DFT results

With PET-OMAD-S (machine-learned potential), we obtain for the point defect $\mathrm{V_{Zn}}^{×}$ in rhombohedral Sc$_{4}$Ir$_{2}$PdZn (R-3m) (32-atom cell, chemical potentials of the pure elements) a ΔE$_{f}$ of 0.7 eV. Calculations on a neutral Cu interstitial in Ge6SSe4Te (P1) (24-atom cell, from the pure elements) with rMS-RPBEl (remark: doubtful: it includes the strain energy of another functional's geometry) yield a ΔE$_{f}$ of 1.5 eV. With r2SCAN, we obtain for the point defect $\mathrm{V_{In}}^{×}$ (12-fold site) in tetragonal Zr$_{4}$MoIn$_{3}$ (P4/mmm) (32-atom cell, chemical potentials of the pure elements) a ΔE$_{f}$ of 1.9 eV. With HSE06, we obtain for the point defect $\mathrm{V_{S}}^{×}$ in monoclinic Mn$_{2}$SCl$_{2}$ (C2/m) (30-atom cell, chemical potentials of the pure elements) (remark: doubtful: it includes the strain energy of another functional's geometry) a ΔE$_{f}$ of 4.1 eV. Calculations on a neutral La vacancy (next to 12 Al, 1 La and 3 Sr) in SrLa3Al8 (Cm) (36-atom cell, from the pure elements) with MS0 (remark: doubtful: it includes the strain energy of another functional's geometry) yield a ΔE$_{f}$ of 2.0 eV. With PBEsol, we obtain for the point defect $\mathrm{V_{Mg}}^{×}$ (11-fold site) in hexagonal BaMg$_{6}$Ga$_{4}$ (P-6m2) (33-atom cell, chemical potentials of the pure elements) a ΔE$_{f}$ of 1.3 eV. Calculations on the point defect $\mathrm{V_{S}}^{×}$ (site 2 of 3) in rhombohedral TiSn$_{3}$S$_{7}$Se (R3m) (24-atom cell, chemical potentials of the pure elements) with r2SCAN yield a ΔE$_{f}$ of 1.3 eV. With r2SCAN+SOC, we obtain for the point defect $\mathrm{Zn_{Ir}}^{×}$ in orthorhombic Ir$_{2}$AuZn$_{3}$ (Cmmm) (24-atom cell, chemical potentials of the pure elements) (remark: doubtful: it includes the strain energy of another functional's geometry) a ΔE$_{f}$ of 0.5 eV. Calculations on the point defect $\mathrm{V_{O}}^{×}$ (next to 4 Cd and 2 Zn) in orthorhombic Cd$_{3}$ZnO$_{4}$ (Cmmm) (32-atom cell, chemical potentials of the pure elements) with r2SCAN yield a ΔE$_{f}$ of 3.2 eV. Calculations on a neutral P-on-Br antisite in Zn2PBr (I-42d) (32-atom cell, from the pure elements) with LDA (remark: doubtful: it includes the strain energy of another functional's geometry) yield a ΔE$_{f}$ of 3.2 eV. Calculations on the point defect $\mathrm{V_{Cu}}^{×}$ (site 2 of 3) in monoclinic ZrCu$_{9}$Zn$_{2}$ (C2/m) (36-atom cell, chemical potentials of the pure elements) with PET-OMAD-S (machine-learned potential) yield a ΔE$_{f}$ of 0.9 eV. With PBEsol, we obtain for a neutral Pd vacancy (site 2 of 4) in Hf2ZrPd9 (P4/mmm) (24-atom cell, from the pure elements) a ΔE$_{f}$ of 2.5 eV. Calculations on the point defect $\mathrm{W_{Ta}}^{×}$ in trigonal TaWSSe$_{3}$ (P-3m1) (36-atom cell, chemical potentials of the pure elements) with r2SCAN+rVV10 yield a ΔE$_{f}$ of 0.8 eV. Calculations on the point defect $\mathrm{P_{Al}}^{×}$ (site 5 of 6) in monoclinic Al$_{3}$N$_{2}$P (Cm) (36-atom cell, chemical potentials of the pure elements) with PBEsol yield a ΔE$_{f}$ of 3.1 eV. With rVV10, we obtain for the point defect $\mathrm{V_{S}}^{×}$ (site 1 of 4) in trigonal TiMo$_{3}$S$_{4}$Se$_{4}$ (P3m1) (36-atom cell, chemical potentials of the pure elements) a ΔE$_{f}$ of 3.3 eV. Calculations on a neutral Ta vacancy (site 1 of 3) in Ta5Nb7 (Cmmm) (24-atom cell, Nb-rich) with LDA (remark: doubtful: it includes the strain energy of another functional's geometry) yield a ΔE$_{f}$ of 3.5 eV. Calculations on a neutral N vacancy (site 2 of 4) in Ga5Al3N4P4 (Pm) (32-atom cell, from the pure elements) with HSE06 (remark: doubtful: it includes the strain energy of another functional's geometry) yield a ΔE$_{f}$ of 2.7 eV. With PET-OMat-S (machine-learned potential), we obtain for the point defect $\mathrm{V_{Na}}^{×}$ (site 1 of 2) in tetragonal Na$_{2}$MnSnSe$_{4}$ (P-4) (32-atom cell, chemical potentials of the pure elements) a ΔE$_{f}$ of 2.1 eV. Calculations on the point defect $\mathrm{Ti_{i}}^{×}$ in monoclinic TiSi$_{7}$C$_{8}$ (Cm) (64-atom cell, chemical potentials of the pure elements) with PET-OMat-S (machine-learned potential) yield a ΔE$_{f}$ of 2.9 eV. Calculations on the point defect $\mathrm{Rb_{Au}}^{×}$ in monoclinic RbMgAuTe$_{2}$ (C2/m) (30-atom cell, chemical potentials of the pure elements) with r2SCAN yield a ΔE$_{f}$ of -1.2 eV. With PET-OMAD-S (machine-learned potential), we obtain for the point defect $\mathrm{Sb_{In}}^{×}$ in tetragonal In$_{2}$GaAl$_{3}$Sb$_{6}$ (P-4m2) (24-atom cell, chemical potentials of the pure elements) a ΔE$_{f}$ of 1.2 eV. Calculations on the point defect $\mathrm{Hg_{Cd}}^{×}$ (site 3 of 6) in rhombohedral Cd$_{6}$HgSe$_{7}$ (R3m) (42-atom cell, chemical potentials of the pure elements) with PBEsol+D3(BJ) (remark: doubtful: it includes the strain energy of another functional's geometry) yield a ΔE$_{f}$ of 0.6 eV. Calculations on the point defect $\mathrm{V_{Fe}}^{×}$ in tetragonal FeCo$_{3}$ (P4/nmm) (32-atom cell, Fe-rich growth conditions) with PBEsol yield a ΔE$_{f}$ of 1.8 eV. With HSE06+D3(BJ), we obtain for the point defect $\mathrm{Bi_{In}}^{×}$ (site 3 of 3) in triclinic BiIn$_{3}$Sb$_{2}$Te$_{9}$ (P1) (30-atom cell, chemical potentials of the pure elements) (remark: doubtful: it includes the strain energy of another functional's geometry) a ΔE$_{f}$ of 0.2 eV. With r2SCAN, we obtain for the point defect $\mathrm{N_{i}}^{×}$ in trigonal B$_{3}$N$_{2}$As (P3m1) (48-atom cell, chemical potentials of the pure elements) a ΔE$_{f}$ of 1.9 eV. With WC, we obtain for a neutral Ca vacancy (site 1 of 2) in Ca8As5P (I-4) (28-atom cell, from the pure elements) (remark: doubtful: it includes the strain energy of another functional's geometry) a ΔE$_{f}$ of 3.1 eV. Calculations on a neutral Mo-on-Cu antisite (next to 9 Al and 3 Mo) in NbMoCu2Al8 (P312) (36-atom cell, from the pure elements) with PET-MAD-S 1.6 (machine-learned potential) yield a ΔE$_{f}$ of -1.0 eV. Calculations on a neutral In vacancy in InAl3P4 (P-4m2) (64-atom cell, from the pure elements) with LDA (remark: doubtful: it includes the strain energy of another functional's geometry) yield a ΔE$_{f}$ of 4.3 eV. Calculations on the point defect $\mathrm{V_{As}}^{×}$ in rhombohedral AsP$_{3}$ (R3m) (64-atom cell, As-rich growth conditions) with rVV10 yield a ΔE$_{f}$ of 1.6 eV. Calculations on the point defect $\mathrm{V_{Tl}}^{×}$ (site 1 of 3) in orthorhombic Sr$_{5}$Tl$_{3}$ (Fmmm) (32-atom cell, Tl-rich growth conditions) with r2SCAN yield a ΔE$_{f}$ of 1.4 eV. With vdW-DF-cx, we obtain for the point defect $\mathrm{O_{i}}^{×}$ in monoclinic GeC (germanium carbide) (P2/m) (32-atom cell, Ge-rich growth conditions) (remark: doubtful: it includes the strain energy of another functional's geometry) a ΔE$_{f}$ of -1.8 eV. With PET-OMat-S (machine-learned potential), we obtain for the point defect $\mathrm{K_{Pb}}^{×}$ in monoclinic K$_{2}$PbHfSe$_{4}$ (P2/m) (32-atom cell, chemical potentials of the pure elements) a ΔE$_{f}$ of -0.4 eV.